Simulation summary

Formula, Functional, Energy of Ni²⁺'s ³T2 band [eV], Energy of Ni²⁺'s ³T1(F) band [eV], Energy of Ni²⁺'s ³T1(P) band [eV]
spinel Mg2SiO4, NEVPT2, 1.21, 2.03, 3.60